First-principles data

Q: What does HSE06@PBE give for HfMoO$_{5}$ (space group Pmn2$_{1}$)?
A: The calculated band gap E$_{g}$ is 2.4 eV.

Task: estimate the LDA result for TiCo$_{6}$Ge$_{3}$Si$_{3}$ (space group P3m1).
Answer: net magnetic moment μ 0.0 μB per atom